First-principles data

NpS2 in P4/nmm, (001) surface, 7.5 Å film / GGA-PBEsol / mean density of states in a window of roughly ±0.2 eV centred on EF 1.853 states/eV per atom / spin polarisation of the electronic states near the Fermi level 87.33 % / highest spin moment of any atom 3.558 μ_B
Rh₂As₂TeSe in P2₁ / PET-OMAD-S (machine-learned potential) / polycrystalline shear modulus in the Voigt-Reuss-Hill approximation 69.71 GPa / Hill-averaged Young's modulus 177.6 GPa / highest Gamma-point phonon wavenumber of the calculated cell 265.7 cm^-1 / mixing enthalpy with respect to P213 RhAsTe and P213 RhAsSe 22.79 meV atom⁻¹ / Poisson's ratio (Hill) 0.274 / isotropic aggregate VP 5.153 km/s
SrIrNiZn in R3m / HSEsol / mean density of states in a window of roughly ±0.4 eV centred on EF 0.384 states/eV per atom
Ge₃Sn₂Pb₃ in Fmm2 / r²SCAN / V/N 33 Å3/atom